AlH3 (space group R-3c) (-0.75% biaxial strain in the (10-10) plane) was studied in DFT-PBEsol, where its wavenumber of the lowest-lying optical phonon at the Brillouin zone centre (negative if imaginary) equals 287.6 1/cm, its ε∞ (isotropic average) equals 5.091 and its isotropically averaged refractive index n(λ → ∞) equals 2.256. SiSn (space group P3̄m1) was studied in DFT-PBE, where its volume per atom equals 27.5 A^3/atom.